Calculations on thermal ALD of NiAl on Al-terminated NiAl(100) from Ni(iPr-amd)2, then Al(CH3CH(CH2)CH3)3 (doses: 10 Pa for 2 s then 100 Pa for 10 s, with 5 s purges, iPr-amd: N,N'-diisopropylacetamidinate) with a mean-field microkinetic model on optB88-vdW//rev-vdW-DF2 (worse than guessing on published processes) (remark: this model missed its lab check; the model has no sink for the precursor's carbon, so any that stays limits growth; the cycles deposit an excess of the co-reactant's metal, with solid AlN favoured; the co-reactant alone keeps depositing its own metal; not yet steady) yield a net growth per cycle (GPC) of Al at 200 °C of 1.8 atoms/nm² and a net growth per cycle (GPC) of Ni at 200 °C of 0.00 atoms/nm².
Calculations on Ni2Al3 thermal ALD (Ni(acac)2/purge/Al(CH3)3/purge/H2/purge) on the Al-terminated (10-11) surface of Ni2Al3 (doses: 10 Pa for 2 s then 100 Pa for 10 s then 100 Pa for 10 s, with 5 s purges, acac: acetylacetonate) with a mean-field microkinetic model on optB88-vdW//rev-vdW-DF2 (worse than guessing on published processes) (remark: this model missed its lab check; the precursor already loosens a ligand as it lands; the model has no sink for the precursor's carbon, so any that stays limits growth; saturation is unsure, as dense layers rebuild the surface; no growth of Ni2Al3, with solid Al2O3 favoured; that may be false, as this functional puts deposition too far uphill) yield a net growth per cycle (GPC) of Al at 100 °C of 0.00 atoms/nm², a net growth per cycle (GPC) of Ni at 100 °C of 0.00 atoms/nm², a net growth per cycle (GPC) of Al at 300 °C of 0.00 atoms/nm² and a net growth per cycle (GPC) of Ni at 300 °C of 0.00 atoms/nm².